the reaction Ru(Cp)* + H* → Ru* + CpH* on Ru(0001) was studied in optB88-vdW//rev-vdW-DF2 (remark: this method puts whole depositions too far uphill), where its reaction energy (each species adsorbed separately) equals 0.69 eV.
The reaction Hf(MeCp)2Me(OMe) → C14H19HfO* + H* (by C-H scission; Hf(MeCp)2Me(OMe) = methoxo(methyl)bis(methylcyclopentadienyl)hafnium) at a full inhibitor layer of trimethoxy(propyl)silane (bound by Si(nPr)(OMe)3 → SiC5H13O2* + CH2O* + ½ H2; 2.0 per nm²) on W(110) (clean surface) (1.48 nm² cell) was studied in rev-vdW-DF2//r²SCAN+rVV10 (remark: not checked against measurements; a product has no bond to the surface, and might desorb; the reference layer relaxed to a lower form), where its reaction energy (from the separated reactants to the adsorbed products) equals 0.21 eV.
dissociation of adsorbed Al(C₂H₅)₂I into Al(C₂H₅)₂* and I* on Al-terminated Al₃Ta(110) was studied in r²SCAN+rVV10//rev-vdW-DF2 (remark: this method puts whole depositions too far uphill), where its reaction energy (each species adsorbed separately) equals 0.41 eV.
Within rev-vdW-DF2, the fragmentation of adsorbed CH₃NH into CH₃ and NH adspecies on Si-terminated Mo₃Si(110) (remark: not checked against measurements) is found to have a reaction energy (each species adsorbed separately) of -0.18 eV.
Within RPBE//rev-vdW-DF2, CO₂(a) → CO(a) + O(a) on the Mo(110) surface with a preadsorbed oxygen density of 6.2 atoms/nm² (1.12 nm² cell) (remark: not checked against measurements) is found to have a reaction energy (each species adsorbed separately) of -1.59 eV.
the reaction SiH4* → SiH3* + H* on Ni/Si-terminated NiSi(111) precovered with 1.3 (Cp) per nm² (1.54 nm² cell) was studied in RPBE//rev-vdW-DF2 (remark: not checked against measurements; an adsorbed state may be short-lived), where its reaction energy (each species adsorbed separately) equals -1.31 eV.
Within optB88-vdW//rev-vdW-DF2, the elementary step Al(CH₃)₃F* + TiF₃* → Al(CH₃)₂F* + Ti(CH₃)F₃* on Al-terminated Al₃Ti(110) (remark: this method puts whole depositions too far uphill) is found to have a reaction energy (each species adsorbed separately) of -0.89 eV.
the reaction O2* → 2 O* on Mo/Si-terminated tetragonal MoSi2(110) was studied in r²SCAN+rVV10//rev-vdW-DF2 (remark: not checked against measurements), where its reaction energy (each species adsorbed separately) equals -4.33 eV.
the surface reaction Mo(HCl)(NH₂)(ads) → Mo(NH₂)(ads) + HCl(ads) on Mo/N-terminated β-Mo₂N(001) was studied in RPBE//rev-vdW-DF2 (remark: this method puts whole depositions too far uphill), where its reaction energy (each species adsorbed separately) equals 0.21 eV.
The reaction [C2H3O2]* + Ru(tmm)(CO)3 → [C2H3O2]Ru(tmm)(CO)2* + CO (Ru(tmm)(CO)3 = tricarbonyl(trimethylenemethane)ruthenium) at a full inhibitor layer of acetic acid (bound by AcOH → C2H3O2* + ½ H2; 6.8 per nm²) on Co(0001) (clean surface) (1.47 nm² cell) was studied in optB88-vdW//r²SCAN+rVV10 (remark: not checked against measurements), where its reaction energy (from the separated reactants to the adsorbed products) equals 0.68 eV.
Within optB88-vdW//r²SCAN+rVV10, the reaction Si-H* + HfCl4 → Si-HfCl3* + HCl on Si(100)-(2×1):H with one H per dimer atom (1.18 nm² cell) (remark: not checked against measurements) is found to have a reaction energy (from the separated reactants to the adsorbed products) of 0.92 eV, a reaction energy (from the separated reactants to the separated products) of 1.30 eV and a desorption energy of the gaseous product of 0.39 eV.
Within HSE06-D3(BJ)//r²SCAN+rVV10 with a ωB97M-V cluster correction, the reaction CH3* + H* → CH4(g) (recombinative desorption) at the two atoms of the upper terrace's last dimer (Si-CH3 and Ge-H) on otherwise H-covered Si(001)-2×1 with rebonded SB steps (4.73 nm² cell) (remark: not checked against measurements) is found to have a reaction energy (to the separated products) of 1.69 eV, a reaction energy (to the adsorbed products, before desorption) of 1.50 eV and a desorption energy of the gaseous product of 0.19 eV.
The reaction [CH3O]* + Ru(EtCp)2 → EtCp* + [CH3O]Ru(EtCp) (Ru(EtCp)2 = bis(ethylcyclopentadienyl)ruthenium) at a full inhibitor layer of trimethoxy(propyl)silane (bound by Si(nPr)(OMe)3 → SiC5H13O2* + CH3O*; 1.7 per nm²), less one molecule per cell, on TiN(100) (clean surface) (1.78 nm² cell) was studied in rev-vdW-DF2//r²SCAN+rVV10 (remark: not checked against measurements), where its reaction energy (from the separated reactants to the separated products) equals 2.35 eV.
The reaction O-SiH(NMe2)2* → O-SiH(NMeCH2)* + HNMe2 (hydrogen transfer between ligands; following O-H* + SiH(NMe2)3 → O-SiH(NMe2)2* + HNMe2; the grafted Si is bonded to one O of the surface) on amorphous SiO2 with 4.1 OH per nm² (1.45 nm² cell) was studied in rev-vdW-DF2//r²SCAN+rVV10 (remark: not checked against measurements; one patch of a glass that a learned potential made), where its reaction energy (to the separated products, at the best site found) equals 2.54 eV.
Within rev-vdW-DF2, the reaction CH3N(CH)CH3* → CH3N(C)CH3* + H* on Al/Co-terminated CoAl(110) (remark: not checked against measurements) is found to have a reaction energy (each species adsorbed separately) of -1.17 eV.
Within r²SCAN+rVV10, the reaction Si-Si + HF → Si-F + H-Si of one molecule with one Si-Si bond in amorphous SiO_x network with stoichiometry x = 1.5 (represented by Si₄₄O₆₆) (at one 2.37 Å bond picked for a low product, with the attacked Si bonded to 3 O and 1 Si, and the leaving Si to 2 O and 2 Si at angles of 99°, 109° and 117° to the bond) (remark: this method missed its lab check on reaction energies; the glass is a bond-switching model) is found to have a reaction energy (from the free gas and the empty glass, negative if favourable) of -1.96 eV.